formula; symmetry; case; functional; remark; formation enthalpy [eV]
Ba2CdTe3; Pnma; neutral Cd vacancy, 48-site supercell, all Δμ = 0 relative to the elemental phases; r2SCAN meta-GGA; -; 2.75
Ti9ZnIn2; P4/mmm; neutral In vacancy, 24-site supercell, all Δμ = 0 relative to the elemental phases; r2SCAN meta-GGA; -; 3.79
In4GaNAs4; I-4; neutral In vacancy, 30-site supercell, all Δμ = 0 relative to the elemental phases; MS0; doubtful: it includes the strain energy of another functional's geometry; 3.95
ordered Sc0.4In0.4Ga0.2N; R-3m; neutral Ga antisite on the Sc site, 30-site supercell, all Δμ = 0 relative to the elemental phases; HSE06 hybrid DFT; -; 4.28
HfZrAu2; P4mm; neutral Hf-on-Zr antisite, 32-atom cell, from the pure elements; r2SCAN+rVV10; doubtful: it includes the strain energy of another functional's geometry; 0.05
CsLiMnTe2; I-4m2; neutral Mn interstitial, 45-site supercell, all Δμ = 0 relative to the elemental phases; r2SCAN meta-GGA; not the ground state; 2.20
V3Au2; I4/mmm; neutral vanadium vacancy (8-fold site), supercell size: 25 atoms, chemical potential limit: Au-rich; PET-OMat-S (machine-learned potential); -; 2.05
Ga3Al3AsSb5; Pm; neutral Ga vacancy (site 3 of 3), 24-site supercell, all Δμ = 0 relative to the elemental phases; r2SCAN meta-GGA; doubtful; 2.51
ZnAl5S8; I-4m2; neutral S vacancy (next to 3 Al and 1 Zn), 28-site supercell, all Δμ = 0 relative to the elemental phases; HSE06 hybrid DFT; doubtful: it includes the strain energy of another functional's geometry; 3.39
In3AlAs2Sb2; P1; neutral In vacancy (site 1 of 3), 32-atom cell, from the pure elements; BLYP; doubtful: it includes the strain energy of another functional's geometry; 1.45
SrSbAsO6; P312; neutral As interstitial, 27-site supercell, all Δμ = 0 relative to the elemental phases; optB86b-vdW; doubtful: it includes the strain energy of another functional's geometry; 4.43
U3Si2C2; I4/mmm; neutral interstitial B, 35-site supercell, all Δμ = 0 relative to the elemental phases; SevenNet-0 (machine-learned potential); -; 0.59
Ti3Mo2Ni; P4/mmm; neutral Ti vacancy (8-fold site), 24-site supercell, all Δμ = 0 relative to the elemental phases; HSE06 hybrid DFT; doubtful: it includes the strain energy of another functional's geometry; 4.10
PbSnO3; C2/c; neutral O vacancy (site 2 of 3), 40-atom cell, from the pure elements; GAM; doubtful: it includes the strain energy of another functional's geometry; 3.13
CaLa2RuO6; P21/c; neutral Ca antisite on the Ru site, 40-site supercell, all Δμ = 0 relative to the elemental phases; r2SCAN meta-GGA; -; -3.19
BaV2F6; P-31m; neutral vanadium vacancy, 27-site supercell, all Δμ = 0 relative to the elemental phases; DFT (PBEsol); not the ground state; -1.68